Co2TeO6 (P312) was studied in r2SCAN+U, where its density equals 6.25 g/cm³ and its energy above competing phases equals 55 meV/atom. trirutile LiV<sub>2</sub>F<sub>6</sub> was studied in r2SCAN+U+rVV10, where its density equals 3.71 g/cm³, its energy above competing phases equals -22 meV/atom and its states at Fermi level equals 0.25 per eV per atom. Within r2SCAN meta-GGA, SrLaTaVO<sub>6</sub> (Pc) is found to have a density of 7.21 g/cm³ and a cohesive energy of 6.81 eV/atom. Within r2SCAN meta-GGA, SnTcO<sub>4</sub> (I4<sub>1</sub>md) is found to have a density of 6.69 g/cm³, an energy above competing phases of 22 meV/atom and a cohesive energy of 5.23 eV/atom. Measurements on MnSeO4 (Cmcm) find a density of 4.311 g/cm³ (α, NiSO4 type, X-ray density). manganese selenate (Cmcm) was studied in r2SCAN+U+rVV10, where its density equals 4.23 g/cm³ and its energy above competing phases equals 71 meV/atom. Within DFT (PBE), MnPd<sub>2</sub>N (I4/mmm) is found to have a density of 9.39 g/cm³, an energy above competing phases of 109 meV/atom, a cohesive energy of 4.24 eV/atom and a states at Fermi level of 0.49 per eV per atom. CsPt<sub>2</sub>Zn<sub>2</sub> (I4/mmm) was studied in r2SCAN meta-GGA, where its density equals 10.11 g/cm³, its cohesive energy equals 3.19 eV/atom and its states at Fermi level equals 0.31 per eV per atom. Ti<sub>3</sub>TaC<sub>2</sub>N<sub>2</sub> (R-3m) was studied in DFT (PBE), where its density equals 7.69 g/cm³, its energy above competing phases equals 11 meV/atom, its cohesive energy equals 7.52 eV/atom and its states at Fermi level equals 0.37 per eV per atom. Within r2SCAN+D4, phosphorus trichloride (Pnma) is found to have a density of 2.02 g/cm³ and an energy above competing phases of -98 meV/atom. Within r2SCAN+D4, sulfur dibromide (P2<sub>1</sub>) is found to have a density of 3.47 g/cm³ and an energy above competing phases of 110 meV/atom. Na2CdS2 (P3221) was studied in r2SCAN+rVV10, where its density equals 3.26 g/cm³, its energy above competing phases equals 69 meV/atom and its cohesive energy equals 2.99 eV/atom. Rb<sub>4</sub>C<sub>12</sub>(CO<sub>3</sub>) (Pm) was studied in r2SCAN+rVV10, where its density equals 3.03 g/cm³, its energy above competing phases equals 50 meV/atom, its cohesive energy equals 6.17 eV/atom and its states at Fermi level equals 0.23 per eV per atom. NaHgAuO2 (Cc) was studied in r2SCAN meta-GGA, where its density equals 8.90 g/cm³, its energy above competing phases equals 121 meV/atom and its cohesive energy equals 2.76 eV/atom. RbLuCl<sub>4</sub> (Pbcn) was studied in r2SCAN+rVV10, where its density equals 3.29 g/cm³, its energy above competing phases equals 32 meV/atom and its cohesive energy equals 4.31 eV/atom. In experiments on CaCO3 (R-3c), the cohesive energy is 2849.3 kJ/mol (298.15 K, enthalpy of atomisation at 298 K). In experiments on CaCO3 (calcite, R-3c), the density is 2.71 g/cm³ (298 K). calcium carbonate (P2<sub>1</sub>2<sub>1</sub>2<sub>1</sub>) was studied in r2SCAN meta-GGA, where its density equals 2.73 g/cm³, its energy above competing phases equals 9 meV/atom and its cohesive energy equals 6.07 eV/atom. cubic Laves phase ZrNi<sub>2</sub> was studied in DFT (PBE), where its density equals 8.19 g/cm³, its energy above competing phases equals 53 meV/atom, its cohesive energy equals 5.66 eV/atom and its states at Fermi level equals 1.10 per eV per atom.